Simulation summary

## GaSc₃O₆ (R3), -2% biaxial strain in the (0001) plane
PET-OMAD-S (machine-learned potential) results
volume: 11 Å³/atom